{"compound": "In₂TeS₄", "space_group": "I4/m", "system": "(100) facet, top layer 2 S, then In₂Te", "method": "r²SCAN+rVV10", "surface energy [J/m²]": 0.4}
{"compound": "BaSrTi2O6", "space_group": "I4mm", "system": "(100) surface, ending in half a plane of O over BaSrTi2O2", "method": "r2SCAN meta-GGA", "outer atoms move out from slab middle (O) [Å]": -0.29}
{"compound": "AlAs (aluminum arsenide)", "system": "beryllium-for-aluminum substitution (Be_Al)", "method": "HSE06 hybrid DFT", "remark": "shallow levels aren't counted", "only stable charge [e]": -1}
{"compound": "Bi2SeS2", "space_group": "Immm", "system": "(010) surface, ending in Bi2SeS2 over Bi2SeS2, from the bulk band edges", "method": "HSE06 hybrid DFT", "electron affinity [eV]": 4.1}
{"compound": "half-Heusler ScRhTe", "system": "(111) facet, top layer a half-occupied layer of Te, then Rh, from the bulk band edges", "method": "r2SCAN meta-GGA", "ionization potential [eV]": 4.8}
{"compound": "CaCN₂", "space_group": "R3̄m", "system": "hydrogen interstitial (Hᵢ), in the growth that favours it most", "method": "r²SCAN with HSE06 band edges", "formation energy with Fermi level at valence band top (charge +1) [eV]": -0.18, "formation energy with Fermi level at valence band top (charge 0) [eV]": 2.99, "formation energy with Fermi level at valence band top (charge -1) [eV]": 5.10}
{"compound": "Sr₄Ti₄O₁₁ (strontium titanium oxide)", "space_group": "Amm2", "system": "(011) facet, top layer a half-occupied layer of O, then a half-occupied layer of O and Sr₂Ti₂O₂", "method": "r2SCAN meta-GGA", "mean surface energy [J/m²]": 1.21, "mean tensile surface stress averaged over directions [N/m]": 0.5}
{"compound": "Li₃In₂ intermetallic", "space_group": "R3̄m", "system": "(0001) facet, top layer Li, then Li and In", "method": "r2SCAN meta-GGA", "work function [eV]": 2.9}
{"compound": "HP2-SiS2", "space_group": "P21/c", "system": "(100) surface, ending in 2 S over Si, from the bulk band edges", "method": "HSE06 hybrid DFT", "electron affinity [eV]": 3.9}
{"compound": "CaP₃ (calcium phosphide)", "space_group": "P1̄", "system": "(100) facet, top layer a half-occupied layer of P, then P and, on the other side, top layer a half-occupied layer of P, then Ca", "method": "r2SCAN meta-GGA", "mean surface energy [J/m²]": 0.81, "mean tensile surface stress averaged over directions [N/m]": 1.1}
{"compound": "MnSAt", "space_group": "Pmmn", "method": "r²SCAN+rVV10", "layer spacing in the crystal [Å]": 8.91, "shortest contact between layers [Å]": 4.16}
{"compound": "VMnFeSi (vanadium manganese iron silicide)", "space_group": "F4̄3m", "system": "(111) facet, top layer V, then Fe", "method": "r2SCAN meta-GGA", "work function [eV]": 3.8}
{"compound": "Sc(TeO₃)F", "space_group": "Pnna", "system": "nitrogen-for-oxygen substitution (N_O), site 8e at 0.05 0.16 0.35", "method": "HSE06 hybrid DFT", "transition level above valence band (+1/0) [eV]": 1.26, "transition level below conduction band (+1/0) [eV]": 3.34, "transition level above valence band (0/-1) [eV]": 1.47, "transition level below conduction band (0/-1) [eV]": 3.13}
{"compound": "Ca₃Zn₄Si₄ (calcium zinc silicide)", "space_group": "Immm", "system": "(100) facet, top layer Ca₃Zn₄Si₄, then Ca₃Zn₄Si₄", "method": "r2SCAN meta-GGA", "outer atoms move out from slab middle (Ca) [Å]": -0.05, "outer atoms move out from slab middle (Zn) [Å]": -0.04}
{"compound": "CaSnI₄ (calcium tin iodide)", "space_group": "C2/m", "method": "r²SCAN+rVV10", "layer electron affinity [eV]": 3.33, "layer thickness between outermost nuclei [Å]": 3.63, "layer strain when freed [%]": 0.0, "layer spacing in the crystal [Å]": 6.96, "shortest contact between layers [Å]": 4.20}
{"compound": "GaAl₃N₄ (gallium aluminum nitride)", "space_group": "Cm", "system": "aluminum vacancy (V_Al), site 2a at 0.75 0 0.08, in the growth that favours it most", "method": "r²SCAN with HSE06 band edges", "formation energy with Fermi level in mid gap [eV]": 6.56}
{"compound": "CuZn₂InSe₄ (copper zinc indium selenide)", "space_group": "I4̄2m", "method": "r2SCAN meta-GGA", "energy above hull [meV/atom]": 5, "cohesive energy [eV/atom]": 3.12, "density [g/cm³]": 5.49}
{"compound": "NbFeSb (niobium iron antimonide)", "space_group": "F4̄3m", "system": "tin-for-antimony substitution (Sn_Sb)", "method": "r²SCAN with HSE06 band edges", "transition level above valence band (0/-1) [eV]": 0.01, "transition level below conduction band (0/-1) [eV]": 1.25}
{"compound": "CaLaBi₆ intermetallic", "space_group": "P4/mmm", "system": "(100) facet, top layer 4 Bi, then CaLaBi₂", "method": "r²SCAN+rVV10", "work function [eV]": 4.4}
{"compound": "La2O3", "space_group": "P-3m1", "system": "Mg migration by the vacancy mechanism, hexagonal, on La's site, paired with a vacancy of La, charge -4", "method": "r2SCAN meta-GGA", "remark": "The guest and the vacancy have formal charges of one sign, so they may repel, and be kept together only by the definition", "migration barrier (within the (0 0 1) plane) [eV]": 1.43, "top of the highest hop in which the guest moves [eV]": 1.05, "upper bound on the migration barrier (in all three dimensions) [eV]": 1.57}
{"compound": "BaSr2F6", "space_group": "I4/mmm", "system": "Li on Sr's site", "method": "DD-RSH-CAM", "remark": "further charges may be stable", "transition level above valence band (+1/0) [eV]": 2.06, "transition level below conduction band (+1/0) [eV]": 10.42, "transition level above valence band (0/-1) [eV]": 3.96, "transition level below conduction band (0/-1) [eV]": 8.53}
{"compound": "Zr3SiO8", "space_group": "I-42m", "system": "Zr vacancy, site 4d at 0 0.5 0.25", "method": "r²SCAN with HSE06 band edges", "remark": "further charges may be stable", "transition level above valence band (-3/-4) [eV]": 1.73, "transition level below conduction band (-3/-4) [eV]": 3.93}
{"compound": "CaB₅O₈(OH)·H₂O", "space_group": "P2₁/c", "system": "fluorine-for-oxygen substitution (F_O), site 4e at 0.21 0.07 0.07, in the growth that favours it most", "method": "r²SCAN+rVV10 with HSE06 band edges", "formation energy with Fermi level in mid gap [eV]": 2.03}
{"compound": "Ba₂Ga₆O₁₁ (barium gallium oxide)", "space_group": "Pnnm", "system": "carbon-for-oxygen substitution (C_O), site 8h at 0.14 0.95 0.16, in the growth that favours it most", "method": "r²SCAN with HSE06 band edges", "remark": "further charges may be stable", "formation energy with Fermi level at valence band top (charge -2) [eV]": 11.04}